Task: estimate the rev-vdW-DF2 result for an ordered monolayer of the thiol C6HF5S (R-SH → RS* + ½ H2, R = pentafluorophenyl) on Ru(0001) (clean surface) (areal density 2.65 nm⁻², 1-molecule supercell) (remark: not checked against measurements; a ring has leant over, and binds through its carbons).
Answer: SAM formation energy per molecule vs the unfunctionalized surface and gas-phase precursor (negative if exothermic) -2.80 eV and area-normalised energy of reaction between the uncoated substrate and the vapour (negative when exothermic) -7.4 eV/nm²

Task: estimate the DFT (r2SCAN) result for the Cu-S pair (Cu_i–S_O) in monoclinic HfO2 (space group P21/c) (O site (3 × Hf, 2.04–2.14 Å), q = -1) (remark: such values missed their lab check, which had only other elements; the frozen core may make Hf's shifts 10 to 20% too large).
Answer: initial-state Hf 4f BE shift vs. pristine bulk (one atom at 2.2 Å from the defect center, lower-valued of 2 distinct environments there) -0.80 eV, initial-state Hf 4f core-level shift (CLS, binding-energy scale) from pristine bulk for one atom in the shell 2.2 Å from the defect center, higher in value of the shell's 2 site classes -0.18 eV, Hf 4f binding energy shift relative to defect-free bulk in the initial-state approximation (single atom 2.4 Å from the defect centre) 0.03 eV, Hf 4f binding energy shift relative to defect-free bulk in the initial-state approximation (single atom 3.5 Å from the defect centre) -0.31 eV, Hf 4f binding energy shift relative to defect-free bulk in the initial-state approximation (single atom 3.6 Å from the defect centre) -0.34 eV and Hf 4f binding energy shift relative to defect-free bulk in the initial-state approximation (single atom 3.8 Å from the defect centre) -0.09 eV

Q: What does rev-vdW-DF2 give for the reaction Ir(EtCp)(chd)* + H* → Ir(chd)* + EtCpH* on Ir(211) (EtCpH: 1-ethylcyclopentadiene, chd: 1,3-cyclohexadiene) (remark: this method puts whole depositions too far uphill; an adsorbate's ring lies on the surface, and has nearly left its metal)?
A: The energy of reaction with all species adsorbed separately is -1.08 eV.

Task: estimate the transition-state theory with Eckart tunneling on ωB97M-V//ωB97X-D3(BJ) result for the ligand-exchange pathway from GaH2(C2H5) + SiH4 to GaH3 + SiH3CH2CH3 in the gas phase (remark: not checked against measurements).
Answer: log10 of the per-collision reaction probability at 100 °C in the high-pressure limit -20.7, log10 of the per-collision reaction probability at 200 °C in the high-pressure limit -17.3, log10 of the per-collision reaction probability at 300 °C in the high-pressure limit -15.0 and log10 of the per-collision reaction probability at 400 °C in the high-pressure limit -13.4

Task: estimate the B3LYP-D4/C-PCM result for the second transition state in the aqueous acid hydrolysis of the Ge-O bond of GeH(SiH3)2-OH (a cluster model of SiGe) by H3O⁺ (3 further explicit waters, etchant at 1 mol/L, associative path; at this point: Ge-O breaks and H transfer).
Answer: interatomic distance r(Ge-O) for the bond to the departing group 2.677 Å and imaginary frequency magnitude 555 cm-1

Task: estimate the DFT (r2SCAN) result for an In atom (bonded to 6 O; 2.73 Å from the defect) at interstitial H (charge -1; as a hydroxyl; nearest metals In at 2.5 Å, In at 2.6 Å, In at 2.7 Å, In at 2.9 Å and In at 3.0 Å) in amorphous In2O3 (remark: such values missed their lab check, which had only other elements; a learned potential made the glass; it may ionize in a larger cell; metals trap two of the electrons, and in HSE06 such forms are almost never as stable as charge +1).
Answer: C_Q(¹¹⁵In) -162 MHz and quadrupole asymmetry parameter η 0.81

Task: estimate the r²SCAN on r²SCAN+rVV10 geometries result for the reaction Nb-O + NH3 → Nb-NH2 + H-O of one molecule with one Nb-O bond in a-Nb2O5 (single reaction site picked for a low TS: breaking bond 3.39 Å, first shell of attacked Nb 5 O, first shell of leaving O 2 Nb, angles to the bond at leaving atom 113° and 134°) (remark: not checked against measurements; a learned potential made the glass; other bonds change too; the search is unsure in glasses with a metal; counted from a lower form of the glass).
Answer: pre-reactive complex energy relative to the separated reactants (free molecule and empty glass) -0.78 eV

Q: What does r²SCAN+rVV10 give for the reaction Ga-O + NH3 → Ga-NH2 + H-O of one molecule with one Ga-O bond in amorphous InGaZnO4 (at one 1.91 Å bond picked for a low transition state, with the attacked Ga bonded to 5 O, and the leaving O to 2 Ga and 1 In at angles of 104° and 105° to the bond, in the product) (remark: a learned potential made the glass; other bonds change too)?
A: The q_Bader(attacked Ga) is 1.92 e, the net Bader charge on the departing O is -1.31 e, the QTAIM charge of the molecule's N atom is -1.31 e and the QTAIM charge of the transferred H atom is 0.62 e.

Task: estimate the rev-vdW-DF2 result for the band of the symmetric N-H stretch of weakly hydrogen-bonded NH2 bonded to Si (3 modes per cell) at the reacting site before the step N-H* + RuCp2 → N-Ru(C5H5)* + CpH on β-Si3N4(0001) with 6.0 NH2 and 6.0 NH per nm² (1.5 nm² cell).
Answer: mean internuclear distance r of the bonds taking part in the stretch 1.021 Å

Task: estimate the harmonic transition-state theory on rev-vdW-DF2 result for MoO2Br2(ads) → MoOBr2(ads) + O(ads) on Mo3Si(110) (Si termination, H precoverage 14.8 nm⁻²) (cell cross-section 1.35 nm^2) (remark: this method missed its lab check on clean surfaces' barriers; the layer rearranges into a higher form than its reference, and a lower one may exist; the barrier may be too high, as the path starts above the reactants' lowest state; may be too fast, as any rise to the separated fragments isn't counted).
Answer: decadic logarithm of the forward rate coefficient in s⁻¹ at 200 °C -0.8, decadic logarithm of the forward rate coefficient in s⁻¹ at 300 °C 1.7 and decadic logarithm of the forward rate coefficient in s⁻¹ at 400 °C 3.4

Task: estimate the DD-r²SCAN + one-dimensional multiphonon theory with HSE06 coupling result for Zr on Ga's site next to a vacancy of Ga in beta-Ga2O3 (space group C2/m) (on the Ga site with 4 O neighbours at a mean 1.84 Å and the Ga site with 4 O neighbours at a mean 1.84 Å, net spin 2 μB at charge 0 and 1 μB at charge -1) (remark: it has rearranged away from the named sites; one charge is never the lowest (negative U); the host also self-traps holes; from an extrapolated curve; other routes probably dominate; such values missed their lab check badly, and real capture can be far faster).
Answer: σ_p(T = 300 K) for direct multiphonon capture of a hole at a defect of charge -1 1e-17 cm²

Q: What does r²SCAN ΔSCF on r²SCAN+rVV10 geometries give for a Si atom (in a molecule with no bond to the surface; bonded to 2 H and 2 N) of intact adsorbed SiH2(NEt2)2 on surface-hydroxylated (0001) α-Al2O3 (areal density of bridging OH = 15.3 nm⁻²) (at a coverage of 0.73/nm²) (remark: not checked against measurements)?
A: The Si 2p3/2 XPS binding-energy shift referenced to Si bonded to 2 H and 2 N in gaseous H2Si[N(C2H5)2]2 is -0.78 eV, the initial-state part of the Si 2p3/2 shift (relative to Si bonded to 2 H and 2 N in gaseous SiH2(NEt2)2) is -0.18 eV and the final-state (screening) part of the Si 2p3/2 shift (relative to Si bonded to 2 H and 2 N in gaseous SiH2(NEt2)2) is -0.60 eV.